Computed values

Crystal & Space group & Case & Method & Result \\
\hline
Mg$_4$MnCd$_3$S$_4$Te$_4$ & Cm & - & PBEsol+DMFT & largest lasting moment of a d shell in the paramagnet 4.832 μB; largest instantaneous moment of a d shell 4.850 μB \\
Ca$_4$ZnSn$_2$ intermetallic & R$\bar{3}$m & V$_\text{Ca}^{×}$ (5-fold site), 28-atom cell, μ$_i$ = μ$_i$(pure element) & r2SCAN+rVV10 & defect formation energy 1.8 eV \\